Simulation summary

compound; case; method; remark; net s spin on the atom (in its PAW sphere) [electrons]; net p spin on the atom (in its PAW sphere) [electrons]; net d spin on the atom (in its PAW sphere) [electrons]
InGaZnO4 quenched into the amorphous state at 3 K ps⁻¹; "Zn atom (neighbours O at 2.05, 2.07, 2.15, 2.20 and 2.46 Å; nearest metal Ga at 2.77 Å; 3.36 Å from the defect) at an O vacancy holding one H (charge 0; as H on metal; the missing O was bonded to 2 In and 1 Ga; nearest metals Ga at 1.7 Å, In at 2.0 Å, In at 2.4 Å, Ga at 3.3 Å and Zn at 3.4 Å)"; LAK on r2SCAN geometries; "a learned potential made the glass; it may ionize in a larger cell; this form is never the stable one in HSE06"; 0.034; 0.029; 0.016
amorphous In-Ga-Zn oxide (In:Ga:Zn = 2:3:1); "In atom (neighbours O at 2.08, 2.10, 2.10, 2.20, 2.25 and 2.26 Å; nearest metal Ga at 2.99 Å; 6.74 Å from the defect) at an O vacancy holding one H (charge 0; as H on metal; the missing O was bonded to 1 In, 2 Ga and 1 Zn; nearest metals Ga at 1.8 Å, Ga at 2.2 Å, In at 2.4 Å, Zn at 2.9 Å and Ga at 3.6 Å)"; DFT-r2SCAN; "a learned potential made the glass; it may ionize in a larger cell; this form is never the stable one in HSE06"; 0.006; 0.001; 0.001
Ga2O3 in the amorphous phase; "Ga atom (neighbours O at 1.84, 1.84 and 1.86 Å; H at 1.56 Å; nearest metal Ga at 3.04 Å; 1.56 Å from the defect) at an O vacancy holding one H (charge 0; as H on metal; the missing O was bonded to 4 Ga; nearest metals Ga at 1.7 Å, Ga at 2.2 Å, Ga at 2.2 Å, Ga at 2.3 Å and Ga at 3.4 Å)"; DFT-r2SCAN; "a learned potential made the glass; this form is never the stable one in HSE06"; 0.008; 0.011; 0.003